Formula, Symmetry, Case, Theory, Substitution energy [eV]
LaAlO3 (lanthanum aluminium oxide), No. 74, "substitutional Zr impurity at the La site (Zr_La), 1 in every 8 substituted", PET-OMat-S+D3(BJ) (machine-learned potential), 2.55